Computed values

Compound; Symmetry; System; Theory; Result
trigonal ReWS3Se; P3m1; -; PBE+D3(BJ); "lattice constant a 3.218 Å; lattice constant c 12.05 Å; density 8.379 g/cm³; mean distance to the nearest neighbour 2.420 Å; mean distance from W to its 6 nearest neighbours 2.473 Å; mean distance from Re to its 6 nearest neighbours 2.387 Å"
trigonal ScCu2GaO4; P-3m1; point defect Zn_Ga, substitution level 1/4; r²SCAN; "lattice constant a 3.109 Å; lattice constant c 11.38 Å; mean distance from the doped site to its 6 nearest neighbours 2.122 Å; change in volume per atom 0.856 %"
Si4H; -; isolated sheet; GGA-PBE; "lattice constant a 3.866 Å; height between the outermost atoms 13.20 Å"
RuIr; R-3m; -; GGA-PBEsol; "lattice constant a 2.680 Å; lattice constant c 13.20 Å; density 17.80 g/cm³; mean distance to the nearest neighbour 2.680 Å; shortest distance between two atoms 2.680 Å"
ScInN2; -; (11-20) film, about 7 Å thick; GGA-PBEsol; "lattice constant a 5.461 Å; lattice constant b 6.124 Å; mean distance to the nearest neighbour 2.055 Å; height between the outermost atoms 5.448 Å"
Nb2CP MAX phase; -; point defect Sc_Nb, substitution level 1/16; r²SCAN; "lattice constant a 3.309 Å; lattice constant c 11.56 Å; mean distance from the doped site to its 3 nearest neighbours 2.270 Å; change in volume per atom 0.438 %"
monoclinic HfSn2Se6; C2/m; -; PBE+D3(BJ); "lattice constant a 13.96 Å; lattice constant b 3.795 Å; lattice constant c 8.844 Å"
orthorhombic Hf5CN4; Immm; point defect Cl_N (site 2 of 2), dopant: Cl, 12.5%; GGA-PBEsol; "lattice constant a 3.235 Å; lattice constant b 4.587 Å; lattice constant c 16.26 Å; mean distance from the doped site to its 6 nearest neighbours 2.519 Å; change in volume per atom 4.916 %"